Calculated properties

| Compound | Case | Theory | Remark | Result |
|---|---|---|---|---|
| interface diffusion of H along the Cu(111)‖3C-SiC(111) coincidence interface (Si-terminated 3C-SiC) | 13:9 coincidence cell, rotation angle 13.9°, SiC strained by -1.4% and -1.4% | r²SCAN | this method missed its lab check; an idealized interface | diffusion barrier of interstitial H along [1̄01] 0.39 eV; diffusion barrier of interstitial H along [12̄1] 0.39 eV |
| H diffusion along the Σ5 (210)[001] symmetric tilt grain boundary in fcc Cu | - | r²SCAN | this method missed its lab check | diffusion barrier of interstitial H along [001] 0.17 eV; diffusion barrier of interstitial H along [12̄0] 0.35 eV |